At the rev-vdW-DF2 level, OH adlayer on the Co/Si-terminated CoSi(100) surface (supercell area of 1.17 nm²) (remark: not checked against measurements; the surface itself rearranges; at best metastable in rev-vdW-DF2; lies above a mixture of thinner and denser layers in rev-vdW-DF2) shows a mean formation energy per adsorbate (10.2 per nm², against H2O(g) and H2(g)) of -0.59 eV.
At the rev-vdW-DF2//r2SCAN+rVV10 level, the reaction HCl(g) → HCl(surface, split or whole) on initially bare monoclinic ZrO2(-111), after adsorbing 10.5 HCl per nm² (1.33 nm² cell) (remark: not checked against measurements; a rebuilt layer, which a real surface needn't reach) shows a mean reaction energy (from zero up to this coverage) of -0.90 eV and a mean reaction energy (from 6.8 per nm² up to this coverage) of -0.18 eV.
At the RPBE ΔSCF on r2SCAN+rVV10 geometries level, a Cl atom (bonded to Mo) of intact adsorbed MoCl5 on clean NiAl(110) (adsorbate coverage of 1.08 per nm²) (remark: its lab check passed, but had no case like this; may be in another magnetic state; a charge-transfer final state, so the main line may lie higher) shows a core-level Cl 2p3/2 binding energy (from the Fermi level, calibrated to one measured line) of 196.60 eV.
At the PBE0-D3(BJ) on r2SCAN+rVV10 geometries level, one N2 molecule in densified a-SiO2 (most stable site in a single supercell, center 2.97 Å from the nearest unperturbed host atom, shortest guest–host distance d(N–O) = 2.97 Å) (remark: not checked against measurements; the glass is a bond-switching model) shows a solution energy (from the free gas, negative if bound) of -0.24 eV.